First-principles data

HSE06 ΔSCF on r2SCAN+rVV10 geometries run on bare α-Al2O3(0001), B atom (in BCl2; bonded to 2 Cl, and to 2 O of the surface) of reacted BCl3 (split into BCl2 (on Al and O) and Cl (on Al)), coverage 0.73 per nm² (remark: not checked against measurements; other products may be lower) finished: core-level B 1s binding-energy shift (relative to B bonded to 3 Cl in gaseous BCl3) = -1.38 eV
PBEsol ΔSCF on r2SCAN+rVV10 geometries run on amorphous SiO₂ with a surface Si-CH₃ density of 4.1 nm⁻², B atom (in BF2; bonded to 2 F, and to C of the surface) of reacted BF3 (split into CH3BF2 (with CH3 from the slab, with no bond to the surface) and F (on Si)), coverage = 0.69/nm2 (remark: not checked against measurements; one small patch, and a learned potential made the glass; other products may be lower) finished: core-level B 1s binding-energy shift (relative to B bonded to 3 F in gaseous BF3) = -4.22 eV